Computed values

formula, symmetry, case, functional, remark, result
step c-[CH₂CH₂CH₂CHCHCH](ad) → chd(ad) + H(ad) on the (0001) facet of Ru, -, "chd: 1,3-cyclohexadiene", rev-vdW-DF2, -, r(C···H) of the scissile bond in the transition structure 1.43 Å; TS imaginary mode frequency with a frozen slab (absolute value) 697 cm^-1; net QTAIM charge on the adsorbate in the transition state -0.28 e; zero-point energy correction to the forward activation energy -0.13 eV
bare Cu(111), -, "surface Cu atom (bonded to H and 9 Cu, and to Si of the adsorbate; 0.1 Å above the adsorbate-free surface's top heavy atom) beside reacted SiH3Cl (split into ClH2Si (on Cu) and H (on Cu)), coverage 1.14 per nm²", r2SCAN on r2SCAN+rVV10 geometries, other products may be lower, "Cu Bader charge (ground state) 0.04 e; Cu Bader charge (core-hole state, incl. hole charge) 0.55 e"
Si, Fd3̄m, "ordered alloy with B on 1 of 32 Si sites, neutral Si31B cell of symmetry I-43m, in tension along [111], other stresses relaxed", r2SCAN, "past the peak, where the crystal may have given way", "σ_true (tension, ε = 17.2%) 19.6 GPa"
"hydroxylated monoclinic HfO2(-111), with 2.3 terminal OH and 2.3 bridging OH per nm²", -, "C atom (in C13H17HfO; bonded to 3 C and Hf; one of 2 alike) of the adsorbed product of the step O-H* + Hf(MeCp)2Me(OMe) → O-Hf(MeCp)2(OMe)* + CH4, coverage 0.76 per nm²", PBEsol ΔSCF on r2SCAN+rVV10 geometries, "its lab check passed, but had no case like this; the product may have lower forms", "C 1s binding energy (referenced to the vacuum level of the adsorbate-free surface, calibrated to one measured line) 289.99 eV"
"HfO₂:Ce (Pca2₁, Ce on 37.5% of cation sites)", -, "stress-free, one quasi-random Hf20Ce12O64 cell, uniform polarization reversal through the tetragonal structure", r2SCAN, the same calculation in r2SCAN+rVV10 missed its lab check; the polar phase is strongly distorted; real films switch at far lower fields, "forward intrinsic coercive field (maximum-slope estimate from the switching path) 3.6 MV/cm; intrinsic switching field from the maximum slope of the energy path, backward 4.2 MV/cm"
non-crystalline InGaZnO₄, -, "O atom (of a hydroxyl; neighbours Zn at 1.93 Å (which has 4 O), In at 2.13 Å (6 O), Zn at 2.17 Å (5 O); H at 0.979 Å; 0.98 Å from the defect) at interstitial H (charge +1; as a hydroxyl; nearest metals Zn at 2.2 Å, Zn at 2.4 Å, In at 2.5 Å, Ga at 2.7 Å and Ga at 2.8 Å), 1 eV broadening, energy scale calibrated to ZnO's measured peak", r2SCAN with half a core hole, not checked against measurements; a learned potential made the glass, O K-edge XAS cross section at the maximum of the sole peak 1.51 Mb
"Mo (110), bare", -, "Mo(CO)6 adsorbed on a full inhibitor layer of butyl(dimethylamino)dimethylsilane (bound by SiMe2(nBu)(NMe2) → SiC8H20N* + ½ H2; 2.0 per nm²), 1.54 nm² cell", r2SCAN+rVV10, not checked against measurements, "adsorption energy of the intact molecule, negative when bound -0.53 eV"
In2O3 (Ia-3) with Lu on 6.25% of the In sites (1.9×10²¹ cm⁻³), -, "periodic array of neutral dopants, site beside 6 O, at the undoped r2SCAN lattice, site symmetry 2", r2SCAN, "not checked against measurements; another form is close in energy, and other methods may prefer it", average Lu nearest-neighbor distance 2.201 Å; smallest interatomic separation between Lu and its nearest neighbors (NN) 2.153 Å; longest Lu nearest-neighbor bond length 2.253 Å; Lu offset from the regular lattice position 0.01 Å; average bond length of the replaced host atom before doping 2.189 Å; average linear lattice expansion if the cell were free to relax 0.082 %
reaction Mo(CO)* → Mo* + CO* on Si-terminated Mo₅Si₃(110), -, -, harmonic transition-state theory on rev-vdW-DF2, this method missed its lab check on barriers, "log10 of the forward rate constant in s⁻¹ at 200 °C -2.1; log10 of the forward rate constant in s⁻¹ at 300 °C 0.7; log10 of the forward rate constant in s⁻¹ at 400 °C 2.6; common logarithm of the rate constant of the back reaction in s⁻¹ per site, at 300 °C and unit coverages 7.1"
monoclinic HfO₄Zr, Pc, "Hf vacancy defect, polar orthorhombic phase, Hf and Zr in alternate (001) planes, charge -2, atom: O with 1 O at 1.48 Å, 1 Hf at 2.13 Å and 2 Zr at 2.27 to 2.76 Å, 2.1 Å from the defect", HSE06 ΔSCF on r2SCAN geometries, such values missed their lab check, O 1s core-level shift relative to the same site in the perfect crystal 1.81 eV; O 1s XPS chemical shift vs. the mean of all oxygen sites in the defect-free crystal 1.57 eV
fourth transition state in the aqueous cleavage of the Si-O bond of SiF3-OAs(OH)2 (a cluster model of arsenic-doped oxide) by OH⁻, -, "3 further explicit waters, etchant at 1 mol/L, associative path; at this point: H transfer", B3LYP-D4/C-PCM, -, distance between the central Si and the leaving O 1.915 Å; magnitude of the unstable-mode frequency 690 cm^-1
"methylated a-SiO₂ slab modeling SiOCH, bearing 2.8 Si-CH₃ groups and 1.4 OH groups per nm²", -, "reaction O-H* + Ru(EtCp)2 → O-Ru(EtCp)* + EtCpH (Ru(EtCp)2 = bis(ethylcyclopentadienyl)ruthenium) at a full inhibitor layer of acetic acid (bound by AcOH + OH* → C2H3O2* + H2O; 0.7 per nm²), 1.45 nm² cell", rev-vdW-DF2//r2SCAN+rVV10, not checked against measurements; one patch of a glass that a learned potential made; the slab may have a lower form, "ΔE‡ relative to the separated reactants 1.74 eV; energy barrier with respect to the adsorbed state 2.36 eV; ΔE‡ shift of the TS level by the inhibitor (inhibited − uninhibited, best site on each) 0.54 eV; reaction energy with the products still adsorbed, referenced to the separated reactants 1.00 eV; ΔE, separated reactants → separated products 2.48 eV"